| Formula | System | Functional | Remark | Result |
|---|---|---|---|---|
| dried a-SiO2 slab with a free OH coverage of 1.4 nm⁻² and strained Si exposed at the surface | C atom (bonded to H, 2 C and Hf; one of 8 alike) of intact adsorbed Hf(MeCp)2Me(OMe), coverage 0.69 × 10¹⁴ cm⁻² | PBEsol ΔSCF on r2SCAN+rVV10 geometries | its lab check passed, but had no case like this; one small patch, and a learned potential made the glass; the surface is metastable, as it has a lower form | C 1s core ionization energy (relative to the vacuum level of the surface with no adsorbate, calibrated using one experimental peak) 289.79 eV |
| bare Si(100) in the p(2×2) buckled-dimer reconstruction | C atom (bonded to H, 2 C and Pt) of intact adsorbed Pt(MeCp)Me3, coverage 0.85 × 10¹⁴ cm⁻² | PBEsol ΔSCF on r2SCAN+rVV10 geometries | its lab check passed, but had no case like this; partly dissociated, with a bond stretched by over 18%; at best metastable, as a reacted form is lower; less sure, as electrons probably drifted into a level that the hole pulls down | C 1s core ionization energy (relative to the vacuum level of the surface with no adsorbate, calibrated using one experimental peak) 289.49 eV |
| clean Mo(110) | C atom (in CO; bonded to O, and to 3 Mo of the surface) of the adsorbed product of the step CoCp(CO)2 → Co(C5H5)(CO)* + CO*, coverage 0.89 × 10¹⁴ cm⁻² | RPBE ΔSCF on r2SCAN+rVV10 geometries | its lab check passed, but had no case like this; the product may have lower forms | binding energy of the C 1s photoemission line (zero at the Fermi level, calibrated using one measured line) 284.52 eV |
| (-111)-oriented monoclinic HfO2 after surface hydroxylation (2.3 × 10¹⁴ terminal and 2.3 × 10¹⁴ bridging OH groups/cm²) | C atom (bonded to 2 H and 2 C) of intact adsorbed (3-aminopropyl)triethoxysilane, coverage 0.76 × 10¹⁴ cm⁻² | r2SCAN ΔSCF on r2SCAN+rVV10 geometries | its lab check passed, but had no case like this; partly dissociated, with a bond stretched by over 18%; a bond of the surface opens | C 1s core ionization energy (relative to the vacuum level of the surface with no adsorbate, calibrated using one experimental peak) 289.79 eV |
| hydroxylated α-Al2O3(0001), with 15.3 bridging OH per nm² | C atom (in CH4AlO; bonded to 3 H and Al) of the adsorbed product of the step O-AlMe2* + H2O → O-AlMe(OH)* + CH4 (earlier: AlMe3 monomer binds at O-H and loses Me as CH4), coverage 0.73 per nm² | r2SCAN ΔSCF on r2SCAN+rVV10 geometries | its lab check passed, but had no case like this; the product may have lower forms | C 1s core ionization energy (relative to the vacuum level of the surface with no adsorbate, calibrated using one experimental peak) 287.34 eV |
| bare Ru(0001) | C atom (in C14H17Ru; bonded to 2 H and C, and to 2 Ru of the surface) of the adsorbed product of the step Ru(EtCp)2 → C14H17Ru* + H* (Ru(EtCp)2 dissociates at a C-H bond of an ethyl's CH3), coverage 0.99 per nm² | RPBE ΔSCF on r2SCAN+rVV10 geometries | its lab check passed, but had no case like this; the product may have lower forms | binding energy of the C 1s photoemission line (zero at the Fermi level, calibrated using one measured line) 284.29 eV |
| clean Rh(111) | C atom (in CH3; bonded to 3 H, and to 2 Rh of the surface) of reacted AlMe2Cl (split into CH3AlCl (on Rh) and CH3 (on Rh)), coverage 1.01 × 10¹⁴ cm⁻² | RPBE ΔSCF on r2SCAN+rVV10 geometries | its lab check passed, but had no case like this; other products may be lower | binding energy of the C 1s photoemission line (zero at the Fermi level, calibrated using one measured line) 283.86 eV |
| amorphous InGaZnO4 surface at a coverage of 6.9 OH per nm² | C atom (bonded to 2 H, C and Al; one of 3 alike) of intact adsorbed AlEt3, coverage 0.86 × 10¹⁴ cm⁻² | r2SCAN ΔSCF on r2SCAN+rVV10 geometries | its lab check passed, but had no case like this; one small patch, and a learned potential made the glass; the surface is metastable, as it has a lower form; at best metastable, as a reacted form is lower | C 1s core ionization energy (relative to the vacuum level of the surface with no adsorbate, calibrated using one experimental peak) 287.84 eV |
| bare, distorted (100) surface of cubic TaN | C atom (in C4F6; bonded to F and 2 C; one of 2 alike) of reacted octafluorocyclobutane (split into C4F6 (on Ta) and 2 × F (on Ta)), coverage 0.65 × 10¹⁴ cm⁻² | r2SCAN ΔSCF on r2SCAN+rVV10 geometries | its lab check passed, but had no case like this; the thin slab distorts; the surface is metastable, as it has a lower form; the slab is probably too thin, so it may be 0.4 eV off; other products may be lower | binding energy of the C 1s photoemission line (zero at the Fermi level, calibrated using one measured line) 287.87 eV |